rev-vdW-DF2 gives K<sub>2</sub>ZnH<sub>4</sub> (space group Pnma) an energy of formation of -0.3 eV/atom.
DFT (r2SCAN) gives SnTaSe<sub>2</sub> (space group P-6m2) an energy of formation of -0.7 eV/atom.